Computed values

At the RPBE//rev-vdW-DF2 level, RhO(CH2CHCH2)* → RhO* + CH2CHCH2* on Rh(100) (remark: this method puts whole depositions too far uphill) shows a reaction energy at infinite separation of the adsorbed species of -0.08 eV.

At the r2SCAN+rVV10 level, the reaction O-Zr(NEtMe)3* + H2O + H2O → O-Zr(NEtMe)2(OH)* + HNEtMe + H2O (co-reactant's ligand exchange; following O-H* + Zr(NEtMe)4 → O-Zr(NEtMe)3* + HNEtMe; the grafted Zr is bonded to one O and one OH of the surface) on α-cristobalite SiO2(101) with 4.9 single silanols per nm² (1.63 nm² cell) (remark: not checked against measurements; other bonds change too) shows an energy of reaction ΔEr (reactants and products both separated) of -1.59 eV, a reaction energy from isolated reactants to adsorbed products (before desorption) of -2.12 eV and an E_des, both gas-phase products of 0.53 eV.

According to RPBE//rev-vdW-DF2, the reaction Si2H6* → 2 SiH3* on Si-terminated CoSi2(111) precovered with 2.7 (Cp) per nm² (1.49 nm² cell) (remark: not checked against measurements; the search may have missed a lower arrangement of the layer) has a reaction energy at infinite separation of the adsorbed species of -0.53 eV.

According to optB88-vdW//rev-vdW-DF2, the reaction Al(N(CH3)2)2(CH3)* → Al(N(CH3)2)(CH3)* + N(CH3)2* on Al-terminated D023-ZrAl3(110) (remark: this method puts whole depositions too far uphill) has a reaction energy at infinite separation of the adsorbed species of -0.30 eV.

According to r2SCAN+rVV10//rev-vdW-DF2, dissociation of adsorbed CH2CH(CH2)NH into CH2CH(CH2)N* and H* on Al-terminated NiAl(100) (remark: not checked against measurements) has a reaction energy at infinite separation of the adsorbed species of 0.40 eV.

At the RPBE//rev-vdW-DF2 level, the loss of one H atom from adsorbed CH2C(O)CHCCH to the Al/Ru-terminated RuAl(110) surface, leaving CH2C(O)CHCC* and H* (remark: not checked against measurements) shows a reaction energy at infinite separation of the adsorbed species of -0.10 eV.

According to rev-vdW-DF2, conversion of surface-bound cyclo[C(CH2CH3)(O)CHCCHCH] to cyclo[C(CH2CH3)(O)CHCCCH] by O adatoms, with OH* as co-product, on Ir(100) (remark: not checked against measurements) has a reaction energy at infinite separation of the adsorbed species of -0.11 eV.

At the rev-vdW-DF2//r2SCAN+rVV10 level, the etch step (*Ge)(*Si)GeH2 + H(g) → (*Si)GeH3 + *Ge• (H• breaking the Ge-Ge back bond; once the site has reacted with 1 H2) on Si0.5Ge0.5(100)-(2×1), with one H on each dimer atom (at a site with one Ge that starts bonded to H at 1.53, H at 1.54, Si at 2.39 and Ge at 2.43 Å, whose 2.43 Å bond breaks, 1.22 nm² cell) (remark: not checked against measurements; one random arrangement of the alloy) shows a ΔE (separated reactants → product) of -1.12 eV.

According to rev-vdW-DF2, the reaction Cu(hfac)(vtms)* + H* → Cu(vtms)* + Hhfac* on Al/Cu-terminated η2-CuAl(001) (axes b < c < a) (Hhfac: hexafluoroacetylacetone (enol), hfac: hexafluoroacetylacetonate, vtms: vinyltrimethylsilane, SiC5H12) (remark: this method puts whole depositions too far uphill) has a reaction energy at infinite separation of the adsorbed species of -0.09 eV.

According to HSE06-D3(BJ)//r2SCAN+rVV10, the reaction GeH3* → GeH2* + H* (decomposition of an adsorbed fragment; the group's H moves to a surface Si atom that is two bonds from its site, and its Ge atom bonds to a surface Si atom that is bonded to its site) at two neighbouring rebonded atoms at a step's foot (Si-GeH3 and Si-H) on otherwise adsorbate-free Si(001)-(2×1) slab containing rebonded SB steps (slab model with a 4.73 nm² lateral cell) (remark: not checked against measurements; a bare dimer is flat rather than buckled in some state; a structure isn't fully relaxed; its electronic state is in doubt; the steps were kept buckled, though a level form with spins is lower in some methods) has an E_rxn to the product, at the best site located of -0.93 eV.

At the r2SCAN+rVV10//rev-vdW-DF2 level, the reaction CH3C(C)NH* → CH3CNH* + C* on Pt(111) (remark: not checked against measurements) shows a reaction energy at infinite separation of the adsorbed species of -0.35 eV.

According to r2SCAN on r2SCAN+rVV10 geometries, the reaction Si-OH + CH3OH → Si-OCH3 + H2O of one molecule with one Si-OH bond in a-SiO2 with OH:Si = 1:6 (Si36O75H6 cell) (at one typical 1.61 Å bond of the attacked SiO4 unit, leaving O attached to 1 H and 1 Si, its other bond at 127° to this one) (remark: the same calculation in r2SCAN+rVV10 missed its lab check on reaction energies; the glass is a bond-switching model) has an E_products − E_reactants (free molecule and empty glass as reactants, byproduct removed to the gas phase) of 0.34 eV.

According to HSE06-D3(BJ)//r2SCAN+rVV10, the etch step (*Ge)SiH2(OH) → *GeH + SiH(OH)(g) (SiH(OH) leaving) on Ge(111), with one H on each top Ge atom (1.25 nm² cell) (remark: r2SCAN+rVV10 missed its lab check on desorption) has a reaction energy (products separated) of 2.59 eV.

According to PBE0-D3(BJ) on r2SCAN+rVV10 geometries, the reaction Ga-O + HCl → Ga-Cl + H-O of one molecule with one Ga-O bond in Ga2O3 in the amorphous state (for one representative 1.85 Å Ga–O bond, attacked Ga coordinated by 4 O, leaving O by 3 Ga, at 113° and 130° to the breaking bond) (remark: the same calculation in r2SCAN+rVV10 missed its lab check on reaction energies; a learned potential made the glass; other bonds change too; the search is unsure in glasses with a metal; the molecule falls apart with no barrier; the attacked bond doesn't fully break; includes a lasting rearrangement of the glass) has a reaction energy relative to the gas-phase molecule and the pristine glass (negative = exothermic) of 0.34 eV.

According to optB88-vdW//rev-vdW-DF2, SiH3CH3* → SiH2CH3* + H* on a NiSi(111) slab (Ni/Si-terminated) with a preadsorbed EtCp coverage of 1.9 nm⁻² (slab area 1.54 × 10⁻¹⁴ cm² per cell) (remark: not checked against measurements) has a reaction energy at infinite separation of the adsorbed species of -1.34 eV.

At the rev-vdW-DF2 level, the reaction CH3OH* + F* → CH3O* + HF* on Ru(0001) precovered with 11.8 F per nm² (1.02 nm² cell) (remark: not checked against measurements; an adsorbed state may be short-lived) shows a reaction energy at infinite separation of the adsorbed species of -0.26 eV.

At the optB88-vdW//rev-vdW-DF2 level, the reaction Ti(N(CH3)2)2(NH3)Cl2* → Ti(N(CH3)2)2(NH2)Cl2* + H* on N/Ti-terminated TiN(100) (remark: this method puts whole depositions too far uphill) shows a reaction energy at infinite separation of the adsorbed species of 0.36 eV.

At the r2SCAN+rVV10 level, the etch step *GaCl + *N + HF(g) + HF(g) → *GaCl-F + *N-H + HF(g), where F is shared with Ga and Ga (HF splitting its H-F bond over GaCl and N, with a second HF as the proton's relay) on GaN(0001):Cl (3 Cl per 4 top Ga) (site with one N atom initially bonded to four Ga atoms (1.93, 1.94, 1.95, 1.98 Å), 1.05 nm² surface cell) (remark: not checked against measurements; other bonds change too; the polar slab has an unscreened field; the product isn't quite the equation's) shows a reaction energy at infinite separation of both reactants and products of 0.50 eV and a reaction energy from the separated reactants to the adsorbed products, before desorption of 0.30 eV.

According to HSE06-D3(BJ)//r2SCAN+rVV10, the reaction NH2* + H2S → SH* + NH3 (surface group's replacement) on amorphous Si3N4 with 4.3 NH2 and 4.3 NH per nm² (simulation box cross-sectional area: 1.16 nm2) (remark: not checked against measurements; its edge-sharing tetrahedra may be unusually reactive; one patch of a glass that a learned potential made; the by-product is still bonded) has a reaction energy from isolated reactants to adsorbed products (before desorption) of 0.16 eV.

According to HSE06-D3(BJ)//r2SCAN+rVV10, the reaction CH3* + H* → CH4(g) (recombinative desorption) at two top atoms that face each other across a trough (Ga-CH3 and Sb-H) on GaSb (110) surface, otherwise clean (slab model with a 1.58 nm² lateral cell) (remark: not checked against measurements) has an overall reaction energy, products separated of -0.68 eV, a reaction energy to the adsorbed products, before desorption of -0.91 eV and an energy of desorption of the gaseous product of 0.23 eV.